Calculated properties

With PBEsol on r²SCAN geometries, we obtain for the mean line of the regular O atoms 3 to 5.5 Å from the metal in the amorphous SiO2 in a stack of amorphous SiO2 between W(110) electrodes with 1.8 more O per nm² (remark: one small model of the interface; the stack has a lower, rebuilt form) a standard deviation over atoms of the initial-state O 1s shift of 0.15 eV. Calculations on the 96 O atoms in a-In–Ga–Zn–O with cation ratio In:Ga:Zn = 3:1:2 (defect-free, quenched sample 2) with r2SCAN meta-GGA (remark: not checked against measurements; a learned potential made the glass) yield a standard deviation over atoms of the initial-state O 1s shift of 0.32 eV, a lowest initial-state O 1s binding-energy shift (relative to their mean) of -0.71 eV and a highest initial-state O 1s binding-energy shift (relative to their mean) of 1.02 eV. With PBEsol on HSE06 geometries, we obtain for the mean line of the regular O atoms inside the amorphous SiO2 in a stack of model 2 of the SiO2/Si3N4 interface (remark: one small model of the interface) a standard deviation over atoms of the initial-state O 1s shift of 0.17 eV. Calculations on the 108 O atoms in In2O3 (amorphous) (defect-free, quenched sample 3) with r2SCAN meta-GGA (remark: not checked against measurements; a learned potential made the glass) yield a standard deviation over atoms of the initial-state O 1s shift of 0.33 eV, a lowest initial-state O 1s binding-energy shift (relative to their mean) of -0.73 eV and a highest initial-state O 1s binding-energy shift (relative to their mean) of 0.77 eV. With r2SCAN meta-GGA, we obtain for the 90 O atoms in amorphous In-Zn-O with In:Zn = 1:1 (defect-free, quenched sample 1) (remark: not checked against measurements; a learned potential made the glass) a standard deviation over atoms of the initial-state O 1s shift of 0.28 eV, a lowest initial-state O 1s binding-energy shift (relative to their mean) of -0.90 eV and a highest initial-state O 1s binding-energy shift (relative to their mean) of 0.59 eV. Calculations on the mean line of the regular O atoms inside the amorphous Al2O3 in a stack of a-HfO2/a-Al2O3 stack with PBEsol on HSE06 geometries (remark: one small model of the interface) yield a standard deviation over atoms of the initial-state O 1s shift of 0.45 eV. With PBEsol on HSE06 geometries, we obtain for the mean line of the regular O atoms inside the amorphous Al2O3 in a stack of a-ZrO2/a-Al2O3 stack (remark: one small model of the interface) a standard deviation over atoms of the initial-state O 1s shift of 0.44 eV. Calculations on the mean line of the regular O atoms inside the amorphous SiO2 in a stack of polar-oriented GaN with SiO2 overlayers with PBEsol on HSE06 geometries (remark: one small model of the interface) yield a standard deviation over atoms of the initial-state O 1s shift of 0.16 eV. Calculations on the 99 O atoms in a-In–Ga–Zn–O with cation ratio In:Ga:Zn = 1:2:1 (defect-free, quenched sample 3) with r2SCAN meta-GGA (remark: not checked against measurements; a learned potential made the glass) yield a standard deviation over atoms of the initial-state O 1s shift of 0.35 eV, a lowest initial-state O 1s binding-energy shift (relative to their mean) of -1.09 eV and a highest initial-state O 1s binding-energy shift (relative to their mean) of 0.86 eV. With PBEsol on HSE06 geometries, we obtain for the mean line of the regular O atoms inside the amorphous SiO2 in a stack of a-Al2O3/a-SiO2 stack (remark: one small model of the interface) a standard deviation over atoms of the initial-state O 1s shift of 0.16 eV. With PBEsol on r²SCAN geometries, we obtain for the mean line of the regular O atoms 3 to 5.5 Å from the metal in the amorphous SiO2 in a stack of Ru(0001)/a-SiO2/Ru(0001) (+1.1 O/nm²) (remark: one small model of the interface) a standard deviation over atoms of the initial-state O 1s shift of 0.19 eV.